C₅Mo₆ (C2/m) by DFT-LDA -> average Mo-site bond length (5 nearest neighbors) 2.133 angstrom